Simulation summary

the reaction NH2* → NH* + H* on Si-terminated NiSi2(111) | optB88-vdW//rev-vdW-DF2 (remark: the same calculation in rev-vdW-DF2 missed its lab check) | activation energy from the adsorbed reactant 1.64 eV
InGaZnO4 quenched into the amorphous state at 3 K ps⁻¹, O atom (bonded to 3 In and 1 Ga; 2.52 Å from the defect) at an O vacancy holding one H (charge -1; as H on metal; the missing O was bonded to 2 In and 1 Ga; nearest metals Ga at 1.7 Å, In at 1.8 Å, In at 2.2 Å, Ga at 3.3 Å and Zn at 3.5 Å) | r²SCAN (remark: such values missed their lab check; a learned potential made the glass; it may ionize in a larger cell; metals trap two of the electrons, and in HSE06 such forms are almost never as stable as charge +1) | ¹⁷O quadrupole coupling C_Q (eQV_zz/h) 4.03 MHz | EFG asymmetry parameter η 0.77